Relaxed structures from a DFT study of Si3H8 adsorbed on Co/Si-terminated CoSi(100) precovered with 1.3 iPr-amd per nm²

They can include metastable forms and reference structures, such as a clean host or a free molecule. Learned potentials proposed many of the starting structures, and made any amorphous part.

A slab (C16Co64H42N4Si67), relaxed in rev-vdW-DF2 with the first 64 atoms held:
193
Lattice="12.4992 0 0 0 12.4992 0 0 0 25" pbc="T T F"
Co 0 2.219 6
Co 6.25 2.219 6
Co 3.125 5.344 6
Co 9.374 5.344 6
Co 0 8.469 6
Co 6.25 8.469 6
Co 3.125 11.594 6
Co 9.374 11.594 6
Si 0.983 0 6.055
Si 7.232 0 6.055
Si 4.107 3.125 6.055
Si 10.357 3.125 6.055
Si 0.983 6.25 6.055
Si 7.232 6.25 6.055
Si 4.107 9.374 6.055
Si 10.357 9.374 6.055
Si 4.687 0.58 6.874
Si 10.937 0.58 6.874
Co 2.468 1.562 6.929
Co 8.718 1.562 6.929
Si 1.562 3.704 6.874
Si 7.812 3.704 6.874
Co 5.593 4.687 6.929
Co 11.842 4.687 6.929
Si 4.687 6.829 6.874
Si 10.937 6.829 6.874
Co 2.468 7.812 6.929
Co 8.718 7.812 6.929
Si 1.562 9.954 6.874
Si 7.812 9.954 6.874
Co 5.593 10.937 6.929
Co 11.842 10.937 6.929
Co 4.687 2.468 8.21
Co 10.937 2.468 8.21
Co 1.562 5.593 8.21
Co 7.812 5.593 8.21
Co 4.687 8.718 8.21
Co 10.937 8.718 8.21
Co 1.562 11.842 8.21
Co 7.812 11.842 8.21
Si 0.58 1.562 8.264
Si 6.829 1.562 8.264
Si 3.704 4.687 8.264
Si 9.954 4.687 8.264
Si 0.58 7.812 8.264
Si 6.829 7.812 8.264
Si 3.704 10.937 8.264
Si 9.954 10.937 8.264
Co 5.344 0 9.139
Co 11.594 0 9.139
Si 3.125 0.983 9.084
Si 9.374 0.983 9.084
Co 2.219 3.125 9.139
Co 8.469 3.125 9.139
Si 0 4.107 9.084
Si 6.25 4.107 9.084
Co 5.344 6.25 9.139
Co 11.594 6.25 9.139
Si 3.125 7.232 9.084
Si 9.374 7.232 9.084
Co 2.219 9.374 9.139
Co 8.469 9.374 9.139
Si 0 10.357 9.084
Si 6.25 10.357 9.084
Co 0.013 2.221 10.425
Co 6.26 2.227 10.42
Co 3.139 5.348 10.423
Co 9.394 5.347 10.421
Co 0.025 8.471 10.43
Co 6.259 8.472 10.416
Co 3.131 11.594 10.423
Co 9.386 11.582 10.414
Si 7.228 0.001 10.478
Si 4.107 3.129 10.49
Si 10.366 3.125 10.495
Si 0.988 6.24 10.502
Si 7.238 6.246 10.479
Si 4.105 9.381 10.487
Si 10.371 9.378 10.49
Si 0.978 12.493 10.497
Si 4.696 0.564 11.3
Si 10.931 0.584 11.28
Co 8.724 1.535 11.284
Co 2.462 1.562 11.333
Si 1.581 3.683 11.337
Si 7.821 3.683 11.295
Co 11.88 4.641 11.335
Si 4.703 6.813 11.303
Si 10.96 6.819 11.284
Co 2.474 7.819 11.347
Co 8.729 7.806 11.326
Si 1.581 9.935 11.34
Si 7.831 9.94 11.287
Co 5.566 10.936 11.349
Co 11.865 10.903 11.341
Co 5.586 4.682 11.351
Co 4.726 2.444 12.593
Co 10.987 2.505 12.618
Co 1.603 5.574 12.618
Co 7.858 5.585 12.583
Co 4.718 8.704 12.6
Co 10.999 8.739 12.6
Co 1.58 11.824 12.612
Co 7.825 11.822 12.571
Si 9.98 4.659 12.805
Si 6.843 7.737 12.771
Si 9.949 10.899 12.808
Si 6.858 1.512 12.855
Si 0.594 1.56 12.861
Si 3.724 4.616 12.857
Si 0.607 7.802 12.855
Si 3.68 10.852 12.885
Co 11.603 6.205 13.35
Co 11.537 12.471 13.342
Si 3.175 0.866 13.415
Si 9.431 0.943 13.425
Co 8.451 3.06 13.405
Si 3.208 7.117 13.425
Si 9.5 7.146 13.434
Si 6.307 10.246 13.433
Si 6.356 4.01 13.454
Co 8.491 9.227 13.506
Co 5.338 12.41 13.547
Co 2.253 2.982 13.588
Si 0.142 4.045 13.646
Co 5.388 6.144 13.569
Si 0.115 10.337 13.607
Co 2.216 9.203 13.655
H 5.068 5.603 14.948
H 8.95 9.56 14.926
H 5.311 0.491 14.977
H 11.119 11.902 15.099
H 10.54 4.445 15.212
H 4.106 2.5 15.385
Si 7.277 9.072 15.417
N 12.405 10.325 15.412
N 2.178 3.152 15.525
N 12.484 3.913 15.477
Si 5.932 11.424 15.506
Si 6.255 6.916 15.558
N 1.888 9.146 15.605
H 0.786 0.343 15.824
H 2.253 6.402 15.786
H 3.76 8.353 15.779
H 11.764 6.485 15.865
H 7.428 6.091 16.04
C 11.631 11.449 15.998
C 11.213 4.39 16.086
C 3.431 2.713 16.226
C 1.093 3.545 16.181
C 0.79 9.617 16.169
H 7.135 11.964 16.221
H 2.909 0.598 16.326
C 2.879 8.4 16.435
H 4.165 4.739 16.502
H 4.891 11.066 16.512
C 0.042 0.033 16.571
H 10.441 2.42 16.556
C 11.28 5.828 16.613
H 9.992 10.154 16.647
C 2.448 6.959 16.718
H 11.938 0.912 16.84
H 10.256 6.204 16.774
H 5.397 6.99 16.8
H 7.75 9.442 16.811
C 10.466 11.102 16.931
H 9.7 11.89 16.853
C 3.28 1.396 16.988
C 10.498 3.414 17.023
C 4.181 3.78 17.031
H 5.235 3.467 17.113
H 9.464 3.771 17.158
H 3.249 6.448 17.267
H 1.533 6.905 17.324
H 4.269 1.085 17.359
H 0.568 12.193 17.477
H 11.83 5.929 17.562
H 11.835 9.059 17.621
C 0.39 9.361 17.604
H 3.243 10.219 17.606
C 1.027 3.562 17.687
C 3.353 9.13 17.709
H 2.604 1.469 17.852
H 4.42 8.914 17.861
H 10.949 3.323 18.019
H 10.775 11.046 17.985
H 0.552 2.639 18.052
H 2.019 3.626 18.133
H 3.815 3.939 18.056
H 0.436 4.407 18.05
H 0.974 8.571 18.067
H 0.492 10.261 18.227
H 2.827 8.812 18.619

A slab (C16Co64H42N4Si67), relaxed in rev-vdW-DF2 with the first 64 atoms held:
193
Lattice="12.4992 0 0 0 12.4992 0 0 0 25" pbc="T T F"
Co 0 2.219 6
Co 6.25 2.219 6
Co 3.125 5.344 6
Co 9.374 5.344 6
Co 0 8.469 6
Co 6.25 8.469 6
Co 3.125 11.594 6
Co 9.374 11.594 6
Si 0.983 0 6.055
Si 7.232 0 6.055
Si 4.107 3.125 6.055
Si 10.357 3.125 6.055
Si 0.983 6.25 6.055
Si 7.232 6.25 6.055
Si 4.107 9.374 6.055
Si 10.357 9.374 6.055
Si 4.687 0.58 6.874
Si 10.937 0.58 6.874
Co 2.468 1.562 6.929
Co 8.718 1.562 6.929
Si 1.562 3.704 6.874
Si 7.812 3.704 6.874
Co 5.593 4.687 6.929
Co 11.842 4.687 6.929
Si 4.687 6.829 6.874
Si 10.937 6.829 6.874
Co 2.468 7.812 6.929
Co 8.718 7.812 6.929
Si 1.562 9.954 6.874
Si 7.812 9.954 6.874
Co 5.593 10.937 6.929
Co 11.842 10.937 6.929
Co 4.687 2.468 8.21
Co 10.937 2.468 8.21
Co 1.562 5.593 8.21
Co 7.812 5.593 8.21
Co 4.687 8.718 8.21
Co 10.937 8.718 8.21
Co 1.562 11.842 8.21
Co 7.812 11.842 8.21
Si 0.58 1.562 8.264
Si 6.829 1.562 8.264
Si 3.704 4.687 8.264
Si 9.954 4.687 8.264
Si 0.58 7.812 8.264
Si 6.829 7.812 8.264
Si 3.704 10.937 8.264
Si 9.954 10.937 8.264
Co 5.344 0 9.139
Co 11.594 0 9.139
Si 3.125 0.983 9.084
Si 9.374 0.983 9.084
Co 2.219 3.125 9.139
Co 8.469 3.125 9.139
Si 0 4.107 9.084
Si 6.25 4.107 9.084
Co 5.344 6.25 9.139
Co 11.594 6.25 9.139
Si 3.125 7.232 9.084
Si 9.374 7.232 9.084
Co 2.219 9.374 9.139
Co 8.469 9.374 9.139
Si 0 10.357 9.084
Si 6.25 10.357 9.084
Co 0.018 2.213 10.419
Co 6.269 2.231 10.425
Co 9.373 5.348 10.433
Co 3.147 5.36 10.43
Co 0.003 8.467 10.414
Co 6.262 8.456 10.418
Co 3.146 11.598 10.417
Co 9.384 11.586 10.421
Si 0.995 0.003 10.478
Si 4.117 3.147 10.488
Si 10.357 3.12 10.48
Si 7.229 6.248 10.526
Si 0.987 6.252 10.487
Si 4.111 9.368 10.485
Si 10.346 9.364 10.497
Si 7.238 12.488 10.478
Si 4.702 0.562 11.289
Si 10.959 0.558 11.302
Co 8.743 1.528 11.292
Si 1.594 3.693 11.304
Si 7.814 3.7 11.311
Co 11.859 4.655 11.292
Si 4.723 6.804 11.335
Si 10.925 6.802 11.304
Co 2.452 7.824 11.349
Si 1.567 9.945 11.287
Si 7.821 9.928 11.33
Co 5.61 10.904 11.289
Co 11.836 10.926 11.329
Co 2.472 1.563 11.355
Co 5.609 4.678 11.371
Co 8.708 7.798 11.373
Co 4.72 2.463 12.575
Co 10.993 2.467 12.59
Co 1.619 5.584 12.605
Co 4.727 8.72 12.599
Co 10.956 8.681 12.602
Co 1.601 11.813 12.576
Co 7.859 11.868 12.599
Co 7.84 5.584 12.663
Si 0.592 1.498 12.795
Si 6.849 1.578 12.785
Si 9.957 4.691 12.816
Si 0.583 7.767 12.836
Si 9.962 10.879 12.828
Si 3.732 4.609 12.867
Si 6.837 7.741 12.896
Si 3.744 10.902 12.862
Si 9.479 0.913 13.413
Co 8.517 3.04 13.381
Si 0.081 4.029 13.402
Co 11.622 6.129 13.392
Si 3.176 7.185 13.427
Si 0.025 10.234 13.435
Si 6.31 10.321 13.427
Co 5.354 12.446 13.394
Si 3.26 0.892 13.464
Co 2.217 2.975 13.574
Co 5.294 6.116 13.601
Si 9.459 7.219 13.65
Co 8.437 9.299 13.554
Co 2.181 9.35 13.551
Co 11.655 12.359 13.555
Si 6.355 4.018 13.658
H 2.453 8.327 14.691
H 11.239 0.101 14.996
H 2.517 3.519 14.971
H 6.361 1.737 15.119
H 10.977 5.741 15.118
H 8.393 11.378 15.294
N 6.021 3.719 15.444
N 5.249 5.898 15.544
N 9.615 7.244 15.481
H 4.527 7.809 15.512
N 8.723 9.378 15.491
Si 2.003 10.557 15.497
Si 0.504 12.452 15.472
Si 1.406 2.185 15.581
H 8.483 2.533 15.871
C 6.322 2.382 16.016
H 0.183 2.984 16.002
H 8.973 4.738 16.047
C 10.53 6.224 16.047
H 3.347 11.05 16.001
C 5.552 4.767 16.171
C 9.221 8.352 16.163
H 6.287 10.508 16.21
C 8.465 10.69 16.152
H 2.692 6.242 16.252
C 4.708 7.062 16.299
H 12.157 7.646 16.361
H 4.229 2.072 16.542
C 7.715 2.297 16.633
H 6.626 7.991 16.604
H 1.459 9.73 16.648
H 10.592 10.865 16.624
H 5.258 0.652 16.733
C 9.785 5.072 16.709
H 2.236 2.186 16.841
H 0.03 5.96 16.787
C 11.747 6.734 16.823
C 5.222 1.742 16.872
H 10.466 4.224 16.887
C 3.342 6.799 16.948
C 7.122 10.795 16.87
H 12.363 12.368 16.852
H 7.905 1.272 16.984
C 9.625 11.215 17.01
H 9.642 12.314 16.962
H 2.853 7.761 17.166
C 5.733 7.753 17.199
H 6.962 11.84 17.169
H 7.861 2.981 17.483
H 5.298 8.697 17.557
C 5.377 4.578 17.657
H 9.343 5.364 17.675
C 9.343 8.354 17.669
H 7.066 10.183 17.78
H 5.321 1.942 17.948
H 4.437 4.045 17.858
H 3.397 6.23 17.885
H 11.532 6.933 17.882
H 10.305 8.768 17.997
H 6.195 3.98 18.073
H 6.049 7.179 18.08
H 9.257 7.335 18.059
H 8.548 8.953 18.118
H 9.547 10.937 18.07
H 5.345 5.524 18.192

A slab (C16Co64H42N4Si67), relaxed in rev-vdW-DF2 with the first 64 atoms held:
193
Lattice="12.4992 0 0 0 12.4992 0 0 0 25" pbc="T T F"
Co 0 2.219 6
Co 6.25 2.219 6
Co 3.125 5.344 6
Co 9.374 5.344 6
Co 0 8.469 6
Co 6.25 8.469 6
Co 3.125 11.594 6
Co 9.374 11.594 6
Si 0.983 0 6.055
Si 7.232 0 6.055
Si 4.107 3.125 6.055
Si 10.357 3.125 6.055
Si 0.983 6.25 6.055
Si 7.232 6.25 6.055
Si 4.107 9.374 6.055
Si 10.357 9.374 6.055
Si 4.687 0.58 6.874
Si 10.937 0.58 6.874
Co 2.468 1.562 6.929
Co 8.718 1.562 6.929
Si 1.562 3.704 6.874
Si 7.812 3.704 6.874
Co 5.593 4.687 6.929
Co 11.842 4.687 6.929
Si 4.687 6.829 6.874
Si 10.937 6.829 6.874
Co 2.468 7.812 6.929
Co 8.718 7.812 6.929
Si 1.562 9.954 6.874
Si 7.812 9.954 6.874
Co 5.593 10.937 6.929
Co 11.842 10.937 6.929
Co 4.687 2.468 8.21
Co 10.937 2.468 8.21
Co 1.562 5.593 8.21
Co 7.812 5.593 8.21
Co 4.687 8.718 8.21
Co 10.937 8.718 8.21
Co 1.562 11.842 8.21
Co 7.812 11.842 8.21
Si 0.58 1.562 8.264
Si 6.829 1.562 8.264
Si 3.704 4.687 8.264
Si 9.954 4.687 8.264
Si 0.58 7.812 8.264
Si 6.829 7.812 8.264
Si 3.704 10.937 8.264
Si 9.954 10.937 8.264
Co 5.344 0 9.139
Co 11.594 0 9.139
Si 3.125 0.983 9.084
Si 9.374 0.983 9.084
Co 2.219 3.125 9.139
Co 8.469 3.125 9.139
Si 0 4.107 9.084
Si 6.25 4.107 9.084
Co 5.344 6.25 9.139
Co 11.594 6.25 9.139
Si 3.125 7.232 9.084
Si 9.374 7.232 9.084
Co 2.219 9.374 9.139
Co 8.469 9.374 9.139
Si 0 10.357 9.084
Si 6.25 10.357 9.084
Co 0.017 2.226 10.417
Co 6.264 2.228 10.418
Co 3.146 5.35 10.425
Co 9.379 5.35 10.421
Co 0.02 8.452 10.42
Co 6.254 8.465 10.43
Co 3.141 11.596 10.428
Co 9.383 11.592 10.422
Si 0.989 0 10.485
Si 4.115 3.14 10.484
Si 10.364 3.127 10.489
Si 0.994 6.253 10.494
Si 7.227 6.266 10.488
Si 4.11 9.355 10.515
Si 10.354 9.361 10.472
Si 7.231 12.494 10.49
Si 4.711 0.568 11.28
Si 10.948 0.563 11.284
Co 2.471 1.565 11.334
Co 8.719 1.568 11.335
Si 1.593 3.697 11.292
Si 7.827 3.701 11.3
Co 5.59 4.707 11.332
Si 10.947 6.807 11.305
Co 8.704 7.815 11.348
Si 1.579 9.936 11.286
Si 7.808 9.922 11.333
Co 5.607 10.884 11.339
Co 11.854 10.898 11.274
Co 11.84 4.681 11.354
Si 4.696 6.82 11.352
Co 2.498 7.771 11.352
Co 4.734 2.496 12.594
Co 10.992 2.456 12.604
Co 1.604 5.573 12.597
Co 7.829 5.598 12.602
Co 10.973 8.686 12.571
Co 7.821 11.824 12.585
Co 1.598 11.855 12.604
Co 4.732 8.705 12.652
Si 0.597 1.491 12.844
Si 9.928 4.657 12.794
Si 0.598 7.747 12.842
Si 9.954 10.877 12.757
Si 6.866 1.526 12.852
Si 3.71 4.678 12.859
Si 6.828 7.777 12.897
Si 3.742 10.89 12.85
Si 3.232 0.882 13.405
Si 9.452 0.862 13.425
Si 0.115 4.008 13.446
Si 6.325 4.024 13.401
Co 2.188 9.33 13.38
Si 0.073 10.282 13.379
Co 11.557 12.401 13.387
Co 5.334 12.458 13.357
Co 2.255 2.982 13.541
Si 9.424 7.167 13.457
Co 8.51 2.999 13.556
Co 5.33 6.11 13.618
Co 11.551 6.133 13.567
Co 8.511 9.277 13.565
Si 6.367 10.281 13.642
Si 3.218 7.186 13.666
H 7.945 2.676 14.93
H 2.816 2.807 14.973
H 11.634 6.597 15.021
H 10.634 9.332 15.23
H 1.033 7.467 15.317
H 2.371 9.643 15.333
Si 11.427 4.781 15.405
N 8.672 9.873 15.414
H 5.254 0.416 15.548
Si 1.207 3.291 15.513
H 7.011 5.293 15.5
N 3.014 7.037 15.503
N 6.44 10.498 15.473
Si 9.545 3.353 15.565
N 5.166 6.18 15.553
H 4.409 10.521 15.568
H 10.517 11.869 15.788
C 10.02 9.742 16.046
C 7.681 10.484 16.043
C 1.794 7.648 16.095
C 4.089 6.596 16.207
C 1.933 9.159 16.241
C 5.222 10.842 16.242
H 0.68 2.096 16.252
H 10.064 2.127 16.279
H 5.397 3.629 16.32
C 6.318 5.59 16.3
H 0.95 9.619 16.415
H 11.821 10.863 16.426
H 1.778 4.252 16.512
H 7.349 7.481 16.457
C 10.735 11.036 16.477
C 4.996 12.344 16.467
H 3.929 0.032 16.674
H 8.777 4.056 16.657
H 9.787 7.688 16.716
H 11.812 5.181 16.803
C 5.942 4.288 17.019
H 8.459 12.217 16.996
C 7.142 6.609 17.096
C 10.019 8.674 17.142
H 2.593 9.425 17.079
H 5.075 8.928 17.221
H 5.582 0.277 17.29
H 6.856 3.767 17.334
C 7.929 11.298 17.291
H 1.271 5.975 17.428
H 8.104 6.143 17.36
C 1.184 7.065 17.377
H 0.112 7.3 17.359
C 5.086 9.987 17.505
H 10.508 11.361 17.501
H 11.016 8.624 17.605
C 3.999 6.576 17.713
H 7.011 11.604 17.785
H 5.312 4.429 17.906
H 9.29 8.876 17.942
H 3.338 5.763 18.044
H 6.689 6.969 18.03
H 4.146 10.23 18.023
H 8.549 10.768 18.02
H 3.588 7.518 18.088
H 4.97 6.429 18.178
H 5.896 10.129 18.23
H 1.597 7.503 18.296

A slab (C16Co64H42N4Si67), relaxed in rev-vdW-DF2 with the first 64 atoms held:
193
Lattice="12.4992 0 0 0 12.4992 0 0 0 30" pbc="T T F"
Co 0 2.219 6
Co 6.25 2.219 6
Co 3.125 5.344 6
Co 9.374 5.344 6
Co 0 8.469 6
Co 6.25 8.469 6
Co 3.125 11.594 6
Co 9.374 11.594 6
Si 0.983 0 6.055
Si 7.232 0 6.055
Si 4.107 3.125 6.055
Si 10.357 3.125 6.055
Si 0.983 6.25 6.055
Si 7.232 6.25 6.055
Si 4.107 9.374 6.055
Si 10.357 9.374 6.055
Si 4.687 0.58 6.874
Si 10.937 0.58 6.874
Co 2.468 1.562 6.929
Co 8.718 1.562 6.929
Si 1.562 3.704 6.874
Si 7.812 3.704 6.874
Co 5.593 4.687 6.929
Co 11.842 4.687 6.929
Si 4.687 6.829 6.874
Si 10.937 6.829 6.874
Co 2.468 7.812 6.929
Co 8.718 7.812 6.929
Si 1.562 9.954 6.874
Si 7.812 9.954 6.874
Co 5.593 10.937 6.929
Co 11.842 10.937 6.929
Co 4.687 2.468 8.21
Co 10.937 2.468 8.21
Co 1.562 5.593 8.21
Co 7.812 5.593 8.21
Co 4.687 8.718 8.21
Co 10.937 8.718 8.21
Co 1.562 11.842 8.21
Co 7.812 11.842 8.21
Si 0.58 1.562 8.264
Si 6.829 1.562 8.264
Si 3.704 4.687 8.264
Si 9.954 4.687 8.264
Si 0.58 7.812 8.264
Si 6.829 7.812 8.264
Si 3.704 10.937 8.264
Si 9.954 10.937 8.264
Co 5.344 0 9.139
Co 11.594 0 9.139
Si 3.125 0.983 9.084
Si 9.374 0.983 9.084
Co 2.219 3.125 9.139
Co 8.469 3.125 9.139
Si 0 4.107 9.084
Si 6.25 4.107 9.084
Co 5.344 6.25 9.139
Co 11.594 6.25 9.139
Si 3.125 7.232 9.084
Si 9.374 7.232 9.084
Co 2.219 9.374 9.139
Co 8.469 9.374 9.139
Si 0 10.357 9.084
Si 6.25 10.357 9.084
Co 0.013 2.215 10.427
Co 6.261 2.223 10.427
Co 3.14 5.348 10.425
Co 9.387 5.337 10.421
Co 0.013 8.464 10.427
Co 6.261 8.473 10.427
Co 3.141 11.598 10.425
Co 9.387 11.587 10.421
Si 0.99 0 10.496
Si 4.107 3.122 10.496
Si 10.358 3.122 10.492
Si 0.99 6.25 10.496
Si 7.231 6.245 10.484
Si 4.107 9.372 10.496
Si 10.358 9.372 10.491
Si 7.231 12.495 10.484
Si 4.702 0.564 11.334
Si 10.94 0.568 11.3
Co 2.493 1.525 11.335
Co 8.733 1.522 11.303
Si 1.572 3.708 11.287
Si 7.825 3.685 11.297
Co 5.593 4.689 11.343
Co 11.861 4.665 11.304
Si 4.702 6.814 11.334
Si 10.94 6.818 11.3
Co 2.493 7.775 11.334
Co 8.734 7.772 11.303
Si 7.825 9.935 11.298
Si 1.572 9.958 11.287
Co 5.593 10.939 11.343
Co 11.861 10.915 11.304
Co 4.701 2.465 12.605
Co 10.978 2.491 12.611
Co 1.628 5.635 12.621
Co 7.857 5.591 12.593
Co 4.702 8.715 12.606
Co 10.978 8.74 12.611
Co 7.857 11.84 12.593
Co 1.628 11.885 12.621
Si 6.834 1.513 12.807
Si 0.603 1.553 12.8
Si 0.604 7.803 12.8
Si 6.834 7.763 12.807
Si 3.74 4.689 12.86
Si 9.98 4.661 12.854
Si 3.739 10.939 12.861
Si 9.979 10.91 12.854
Co 8.454 3.046 13.399
Co 2.213 3.101 13.352
Si 6.332 4.003 13.449
Si 0.103 4.079 13.447
Co 11.587 6.2 13.405
Co 8.454 9.296 13.4
Co 2.213 9.351 13.353
Si 0.103 10.329 13.446
Si 6.333 10.253 13.45
Co 11.587 12.449 13.405
Si 9.472 0.929 13.462
Si 9.472 7.179 13.462
Si 3.247 0.933 13.63
Co 5.373 6.139 13.563
Si 3.247 7.182 13.629
Co 5.373 12.389 13.564
H 1.14 1.245 15.245
H 1.148 7.511 15.245
H 7.32 5.945 15.3
H 7.316 12.191 15.301
N 5.345 0.189 15.476
N 3.122 0.839 15.46
N 5.348 6.44 15.474
N 3.125 7.09 15.461
C 4.279 0.608 16.143
C 1.817 1.125 16.108
H 7.295 1.998 16.12
C 6.657 6.181 16.145
C 4.284 6.861 16.141
C 1.825 7.396 16.109
H 7.297 8.252 16.118
C 6.654 12.427 16.147
H 2.302 9.512 16.245
H 1.179 11.564 16.201
H 2.278 3.24 16.278
H 1.209 5.331 16.254
H 6.138 4.099 16.448
H 6.124 10.347 16.454
C 7.313 1.141 16.811
C 7.314 7.395 16.809
C 1.767 8.747 16.832
C 1.743 2.465 16.85
H 0.688 2.774 16.924
C 1.235 6.223 16.895
H 0.715 9.065 16.913
C 1.245 12.431 16.874
H 8.37 0.899 17.004
C 6.638 4.91 17
H 8.372 7.154 17.004
C 6.632 11.157 17.003
H 0.226 0.174 17.215
H 7.673 4.589 17.2
H 0.198 6.467 17.175
H 7.665 10.831 17.202
C 4.326 0.928 17.617
C 4.332 7.181 17.613
H 4.52 2.005 17.748
H 4.522 8.259 17.744
H 6.861 1.448 17.763
H 1.779 5.974 17.818
H 6.861 7.703 17.761
H 2.189 8.729 17.847
H 1.832 12.137 17.756
H 2.154 2.437 17.869
H 6.131 5.025 17.97
H 6.127 11.276 17.973
H 5.113 0.377 18.131
H 3.377 0.703 18.109
H 5.124 6.634 18.125
H 3.386 6.948 18.107
H 4.021 10.272 19.408
H 0.527 11.024 20.175
H 2.009 7.449 20.516
H 1.891 0.466 20.688
Si 3.535 10.219 20.826
Si 1.614 11.544 21.058
H 4.286 7.134 21.291
Si 3.072 7.997 21.414
H 4.624 10.756 21.701
H 1.145 11.501 22.475
H 2.579 7.936 22.824

A slab (C16Co64H42N4Si67), relaxed in rev-vdW-DF2 with the first 64 atoms held:
193
Lattice="12.4992 0 0 0 12.4992 0 0 0 30" pbc="T T F"
Co 0 2.219 6
Co 6.25 2.219 6
Co 3.125 5.344 6
Co 9.374 5.344 6
Co 0 8.469 6
Co 6.25 8.469 6
Co 3.125 11.594 6
Co 9.374 11.594 6
Si 0.983 0 6.055
Si 7.232 0 6.055
Si 4.107 3.125 6.055
Si 10.357 3.125 6.055
Si 0.983 6.25 6.055
Si 7.232 6.25 6.055
Si 4.107 9.374 6.055
Si 10.357 9.374 6.055
Si 4.687 0.58 6.874
Si 10.937 0.58 6.874
Co 2.468 1.562 6.929
Co 8.718 1.562 6.929
Si 1.562 3.704 6.874
Si 7.812 3.704 6.874
Co 5.593 4.687 6.929
Co 11.842 4.687 6.929
Si 4.687 6.829 6.874
Si 10.937 6.829 6.874
Co 2.468 7.812 6.929
Co 8.718 7.812 6.929
Si 1.562 9.954 6.874
Si 7.812 9.954 6.874
Co 5.593 10.937 6.929
Co 11.842 10.937 6.929
Co 4.687 2.468 8.21
Co 10.937 2.468 8.21
Co 1.562 5.593 8.21
Co 7.812 5.593 8.21
Co 4.687 8.718 8.21
Co 10.937 8.718 8.21
Co 1.562 11.842 8.21
Co 7.812 11.842 8.21
Si 0.58 1.562 8.264
Si 6.829 1.562 8.264
Si 3.704 4.687 8.264
Si 9.954 4.687 8.264
Si 0.58 7.812 8.264
Si 6.829 7.812 8.264
Si 3.704 10.937 8.264
Si 9.954 10.937 8.264
Co 5.344 0 9.139
Co 11.594 0 9.139
Si 3.125 0.983 9.084
Si 9.374 0.983 9.084
Co 2.219 3.125 9.139
Co 8.469 3.125 9.139
Si 0 4.107 9.084
Si 6.25 4.107 9.084
Co 5.344 6.25 9.139
Co 11.594 6.25 9.139
Si 3.125 7.232 9.084
Si 9.374 7.232 9.084
Co 2.219 9.374 9.139
Co 8.469 9.374 9.139
Si 0 10.357 9.084
Si 6.25 10.357 9.084
Co 0.013 2.213 10.42
Co 6.264 2.223 10.43
Co 3.136 5.339 10.427
Co 9.387 5.346 10.424
Co 0.013 8.463 10.42
Co 6.264 8.473 10.43
Co 3.136 11.589 10.427
Co 9.388 11.596 10.424
Si 0.984 -0.001 10.491
Si 4.117 3.124 10.5
Si 10.356 3.12 10.483
Si 0.984 6.249 10.491
Si 7.231 6.246 10.492
Si 4.117 9.374 10.5
Si 10.356 9.369 10.483
Si 7.231 12.495 10.492
Si 4.695 0.589 11.291
Si 10.952 0.557 11.294
Co 2.485 1.548 11.301
Co 8.718 1.56 11.338
Si 1.562 3.696 11.301
Si 7.833 3.685 11.332
Co 11.857 4.646 11.302
Co 5.619 4.65 11.343
Si 4.694 6.839 11.29
Si 10.952 6.807 11.294
Co 2.485 7.797 11.3
Co 8.718 7.81 11.339
Si 1.562 9.946 11.301
Si 7.834 9.934 11.333
Co 5.619 10.899 11.343
Co 11.858 10.895 11.303
Co 4.758 2.519 12.641
Co 10.982 2.461 12.589
Co 1.599 5.622 12.612
Co 7.831 5.589 12.596
Co 10.983 8.711 12.591
Co 4.759 8.77 12.641
Co 7.832 11.838 12.597
Co 1.599 11.872 12.612
Si 9.963 4.628 12.82
Si 3.714 4.67 12.781
Si 3.714 10.92 12.779
Si 9.963 10.877 12.822
Si 0.604 1.541 12.854
Si 6.86 1.551 12.861
Si 0.604 7.79 12.855
Si 6.861 7.801 12.863
Si 9.462 0.862 13.434
Si 3.211 0.971 13.44
Co 2.205 3.084 13.415
Co 5.315 6.217 13.356
Co 11.58 6.169 13.397
Si 9.462 7.112 13.435
Si 3.211 7.221 13.44
Co 2.205 9.334 13.415
Co 11.58 12.42 13.397
Co 5.316 12.466 13.356
Si 0.091 4.056 13.464
Si 0.091 10.307 13.467
Co 8.511 2.991 13.562
Si 6.42 4.06 13.626
Co 8.512 9.239 13.566
Si 6.421 10.309 13.627
H 4.781 5.385 15.12
H 4.77 11.617 15.125
H 10.435 2.626 15.33
H 10.438 8.887 15.34
N 8.494 3.23 15.488
N 6.369 4.144 15.459
N 8.494 9.48 15.494
N 6.366 10.386 15.46
H 3.839 3.34 16.016
C 5.274 4.963 16.039
H 3.832 9.553 15.987
C 5.259 11.186 16.042
C 9.757 2.821 16.173
C 7.464 3.731 16.153
H 9.178 6.976 16.247
C 9.755 9.07 16.182
C 7.46 9.975 16.157
H 9.149 0.738 16.268
H 6.544 0.41 16.412
H 10.483 4.854 16.367
H 6.573 6.684 16.36
H 10.454 11.11 16.421
C 4.176 4.133 16.702
C 4.166 10.335 16.687
H 4.833 0.645 16.83
C 5.7 6.206 16.832
H 4.873 6.934 16.806
C 9.643 1.484 16.912
H 3.313 4.776 16.934
C 9.644 7.726 16.908
H 3.297 10.968 16.933
C 5.664 12.421 16.859
C 10.458 3.93 16.965
C 10.448 10.171 16.994
H 10.654 1.11 17.139
H 11.501 3.624 17.141
H 11.498 9.875 17.15
H 10.653 7.364 17.161
H 4.506 3.659 17.64
H 4.5 9.846 17.615
C 7.461 3.875 17.656
C 7.451 10.114 17.661
H 9.06 7.765 17.84
H 9.086 1.538 17.859
H 10.007 4.152 17.941
H 5.926 5.999 17.887
H 5.87 12.198 17.915
H 7.851 4.859 17.954
H 10.006 10.36 17.982
H 7.84 11.097 17.965
H 8.083 3.112 18.127
H 6.447 3.778 18.053
H 8.069 9.349 18.132
H 6.435 10.019 18.054
H 2.71 8.765 19.544
H 1.244 10.695 19.677
H 4.131 0.431 20.476
Si 1.85 9.576 20.457
H 5.778 11.164 20.578
H 0.753 8.707 20.977
Si 4.769 11.924 21.377
Si 3.143 10.452 22.21
H 5.48 0.148 22.474
H 3.814 9.341 22.955
H 2.258 11.18 23.172
